DFT results

At the r²SCAN level, Ca6GeO8 [Fm-3m] shows an energy spacing of the two uppermost valence bands of 0.00 eV. At the r2SCAN+rVV10 level, CsTlAgCl3 [No. 11] shows an energy spacing of the two uppermost valence bands of 0.07 eV. According to r²SCAN, BaGa2Si2O8 [No. 14] has an energy spacing of the two uppermost valence bands of 0.00 eV. According to r2SCAN+rVV10, C9H6BrClS [No. 14] has an energy spacing of the two uppermost valence bands of 0.00 eV. At the r²SCAN level, calcium fluorovanadate [No. 2] shows an energy spacing of the two uppermost valence bands of 0.00 eV. According to r2SCAN+rVV10, Ba2SrThSe7 [Imm2] has an energy spacing of the two uppermost valence bands of 0.22 eV. According to r²SCAN, PbMgCdF6 [No. 163] has an energy spacing of the two uppermost valence bands of 0.42 eV. At the r2SCAN+rVV10 level, RbKCaCl4 [No. 107] shows an energy spacing of the two uppermost valence bands of 0.00 eV. At the r²SCAN level, La2CuAlS5 [No. 36] shows an energy spacing of the two uppermost valence bands of 0.04 eV. At the r2SCAN+rVV10 level, K6OTe2 [No. 164] shows an energy spacing of the two uppermost valence bands of 0.00 eV. At the r2SCAN+rVV10 level, CuCdAlTe3 [No. 8] shows an energy spacing of the two uppermost valence bands of 0.20 eV. At the r²SCAN level, AuScS2 [C2/m] shows an energy spacing of the two uppermost valence bands of 0.23 eV. According to r2SCAN+rVV10, MgSnTe2 [P3m1] has an energy spacing of the two uppermost valence bands of 1.08 eV. At the r2SCAN+rVV10 level, K2LiSbS4 [No. 121] shows an energy spacing of the two uppermost valence bands of 0.00 eV. At the r²SCAN level, Li2TcGaH6 [No. 8] shows an energy spacing of the two uppermost valence bands of 0.04 eV. At the r2SCAN+rVV10 level, Sr2GaO3Br [No. 129] shows an energy spacing of the two uppermost valence bands of 0.00 eV.